r2SCAN gives Ca2BiScO6(111) surface [P21/c, monoclinic] a surface energy of 1.3 J/m².

r2SCAN gives alpha-molybdenum digermanide(101) surface a surface energy of 1.8 J/m².

r2SCAN+U gives Hg2Mn3O8(110) surface [C2/m, monoclinic] a surface energy of 1.0 J/m².

r2SCAN gives Ti3Nb2Mo(211) surface [P21/m, monoclinic] a surface energy of 2.2 J/m².

r2SCAN gives the (201) surface of SrCaTi2O6 [Cmcm] a surface energy of 1.2 J/m².

r2SCAN gives B2 PdBe(211) surface a surface energy of 1.9 J/m².

r2SCAN predicts that HoBiS3(0001) surface [R3c, rhombohedral] has a surface energy of 0.5 J/m².

r2SCAN predicts that Sr2Ga2O5(100) surface [Pbca, orthorhombic] (remark: perhaps lowered by a distortion) has a surface energy of 1.1 J/m².

r2SCAN predicts that Ca2ZrO4(101) surface [Pbam, orthorhombic] has a surface energy of 1.2 J/m².

r2SCAN predicts that the (111) facet of hafnia (HfO2) [Pca21, orthorhombic] has a surface energy of 1.5 J/m².

PBEsol gives the (110) surface of Fe4CoGe [P4/mmm] a surface energy of 2.1 J/m².

r2SCAN gives the (001) surface of BaY2Te4 [Pnma] a surface energy of 0.5 J/m².

r2SCAN+rVV10 gives KCu3Te2(40-1) surface [C2/m, monoclinic] a surface energy of 0.5 J/m².

r2SCAN predicts that the (10-1) surface of Zr4Ta2C5 [C2/m] has a surface energy of 2.0 J/m².

r2SCAN+rVV10 predicts that Ca2CdSb2(100) surface [Pnma, orthorhombic] has a surface energy of 0.6 J/m².

r2SCAN+D4 gives LaAsTe(210) surface [Pnma, orthorhombic] a surface energy of 0.8 J/m².

r2SCAN+rVV10 gives SnSiTe3(0001) surface [P-31m, trigonal] a surface energy of 0.2 J/m².

r2SCAN gives Zn4TeS3(110) surface [P-43m, cubic] a surface energy of 0.4 J/m².

PBEsol gives Ti6AuIn(111) surface [Pm-3, cubic] a surface energy of 2.2 J/m².

r2SCAN gives C15 yttrium dialuminide(111) surface a surface energy of 1.4 J/m².

r2SCAN predicts that ScRuB2(100) surface [Pnma, orthorhombic] has a surface energy of 2.7 J/m².

r2SCAN+U predicts that Nd3FeO6(221) surface [Cmc21, orthorhombic] (remark: may be polar) has a surface energy of 1.1 J/m².

r2SCAN+rVV10 predicts that the (100) surface of ScRh4In3 [I4/mmm] has a surface energy of 1.7 J/m².

r2SCAN predicts that dolomite-type MnSn(BO3)2(10-17) surface has a surface energy of 1.0 J/m².

r2SCAN predicts that Zr2FeNi6(26-1) surface [C2/m, monoclinic] has a surface energy of 2.4 J/m².

r2SCAN predicts that the (502) surface of SrAuGa [P213] (remark: perhaps lowered by a distortion) has a surface energy of 0.8 J/m².

r2SCAN gives RbGeB3O7(100) surface [Pna21, orthorhombic] a surface energy of 0.6 J/m².

r2SCAN+rVV10 predicts that the (310) surface of CaY2Ge4O12 [P4/nbm] (remark: perhaps lowered by a distortion) has a surface energy of 1.3 J/m².

r2SCAN gives the (102) surface of Li3TiIn4 [P4/mmm] a surface energy of 0.8 J/m².

r2SCAN predicts that Sb5Se(310) surface [Cm, monoclinic] has a surface energy of 0.2 J/m².

r2SCAN predicts that the (11-2) surface of Sr2La2MgSn3O12 [P1] has a surface energy of 1.4 J/m².

r2SCAN predicts that Sr4Fe4O11(021) surface [Cmmm, orthorhombic] (remark: may be polar) has a surface energy of 1.2 J/m².